First-principles data

Calculations on cubic La2Si2O7 (lanthanum disilicate) [#227] with MACE-MPA-0 (machine-learned potential) yield an E_f of -3.02 eV per atom.

Calculations on monoclinic PSeCl [#11] with rev-vdW-DF2 yield an E_f of -0.28 eV per atom.

With PET-MAD-S 1.6 (machine-learned potential), we obtain for hexagonal Al2GaLa2Sb [#187] an E_f of -0.70 eV per atom.

With HSE06+D3(BJ), we obtain for triclinic C9H7N3 [#2] an E_f of 0.11 eV per atom.

Calculations on triclinic Y4N2STeSe [#2] (P-1 ordered phase, 80% dissimilar pairs) with vdW-DF3-opt2 (remark: doubtful: it includes the strain energy of another functional's geometry) yield an E_f of -1.93 eV per atom.

With optB88-vdW, we obtain for triclinic C14H20MnN2S10 [#2] an E_f of -0.07 eV per atom.

With PET-OMAD-S (machine-learned potential), we obtain for rhombohedral Cd6MgS3Se4 [#160] an E_f of -0.61 eV per atom.

Calculations on monoclinic Hg2PdCs2Cl8 [#12] with rVV10 yield an E_f of -1.24 eV per atom.

Calculations on tetragonal ordered Mg0.25Cd0.25Zn0.25Hg0.25S [#82] with HSE06 yield an E_f of -0.86 eV per atom.

Calculations on Cr3Si-type trimolybdenum silicide with OFR2 yield an E_f of -0.31 eV per atom. Experimentally, it has a formation enthalpy of -0.302 eV/atom (298 K).

With GGA-PBEsol, we obtain for PbZn4Se5 [I-4m2] an E_f of -0.55 eV per atom.

With r²SCAN+rVV10, we obtain for rhombohedral Al5Ni2RhRu2 [#166] (remark: doubtful: it includes the strain energy of another functional's geometry) an E_f of -0.82 eV per atom.

Calculations on rhombohedral VAlMg2O6 [#146] with r²SCAN yield an E_f of -2.95 eV per atom.

Calculations on tetragonal Ba2FeNbO6 (barium iron niobate) [#123] (initial space group P4/mmm) with GGA-PBEsol yield an E_f of -2.64 eV per atom.

With RPA@r²SCAN, we obtain for hexagonal Ni3IrSiGe [#187] an E_f of -0.23 eV per atom.

With r²SCAN, we obtain for cubic Fe7Ge [#225] an E_f of 0.02 eV per atom.

Calculations on tetragonal InSb (indium antimonide) [#136] with HSE06 yield an E_f of -0.16 eV per atom. As measured, InSb (F-43m) has a formation enthalpy of -30.5 kJ/mol, or -0.158 eV/atom (298.15 K).

Calculations on Ir3P2 [P-4m2] with vdW-DF-cx (remark: doubtful: it includes the strain energy of another functional's geometry) yield an E_f of -0.27 eV per atom.

Calculations on orthorhombic Cr2IrPO8 [#65] with GGA-PBEsol yield an E_f of -1.74 eV per atom.

Calculations on ZnHg3STe3 [Pmm2] with r²SCAN yield an E_f of -0.28 eV per atom.

With BLYP, we obtain for SrNbS3 [Pm-3m] an E_f of -1.37 eV per atom.

Calculations on CdSnSeTe [Amm2] with HSE06 (remark: doubtful: it includes the strain energy of another functional's geometry) yield an E_f of -0.26 eV per atom.

Calculations on monoclinic TlHCl2 [#11] with rev-vdW-DF2 yield an E_f of -0.83 eV per atom.

With PET-OMat-S (machine-learned potential), we obtain for tetragonal Pd2PtAl5 [#139] an E_f of -0.67 eV per atom.